crystal  space group  case  method  remark  result
Os4Sb4Te3S  P1  -  PET-MAD-S 1.6 (machine-learned potential)  -  enthalpy of formation -0.1 eV/atom
PdIn2  -  (111) film, approximately 7 Å thick  DFT-PBEsol  -  unit-cell parameter a 4.494 Å; mean nearest-neighbor separation 2.734 Å; z_max − z_min of the atomic positions 5.450 Å
In5NP4  Cm, monoclinic  neutral In-site vacancy (site 2 of 5), 30-atom simulation cell  hybrid DFT (HSE06)  -  calculated occupied-unoccupied gap 0.000 eV
HfTiPdCu  P4mm, tetragonal  -  DFT-PBEsol  without LO-TO splitting  highest Γ-point phonon frequency 259 cm⁻¹
Sc3Se2S2  C2/m, monoclinic  -  PET-OMAD-S (machine-learned potential)  -  enthalpy of formation -1.9 eV/atom
MoN  P63/mmc, hexagonal  -  optB88-vdW  doubtful: the average over energy may be far from the value at the Fermi level itself, and can even change the other way  density of states N(E) averaged over approximately EF ± 0.4 eV 0.418 states/eV per atom
TiMoSi  P31m, trigonal  Nb substitutional on Ti, 1-in-9 replacement  hybrid DFT (HSE06)  -  density of states N(E) averaged over approximately EF ± 0.4 eV 0.557 states/eV per atom
MgBiO3  R-3, rhombohedral  (11-20)-oriented surface, 8.4 Å thick film  DFT (LDA)  -  CBM depth below vacuum 5.2 eV
Ca2AlF8  C2/m, monoclinic  -  PET-MAD-S 1.6 (machine-learned potential)  -  G_VRH 30.15 GPa; E_VRH 80.02 GPa; Poisson's ratio (Voigt–Reuss–Hill average) 0.327; aggregate compressional wave velocity VP 6.167 km s⁻¹; aggregate shear-wave velocity VS 3.128 km s⁻¹; Debye temperature (elastic) 447.5 K
Ag7Al  P4/mmm, tetragonal  Ge substitutional on Al, 1-in-4 replacement  OFR2  -  density of states N(E) averaged over approximately EF ± 0.4 eV 0.295 states/eV per atom
Pd5SnTe2  -  neutral Pd-on-Sn antisite in a sheet, 32-atom cell  DFT (r2SCAN)  -  z_max − z_min of the atomic positions 7.234 Å; average outward displacement of the defect's nearest neighbors -0.029 Å; largest displacement magnitude among host-lattice atoms 0.045 Å
Ru3RhAl4  I4/mmm  (100) surface, 10.5 Å film  r2SCAN+D3(BJ)  -  work function Φ 4.8 eV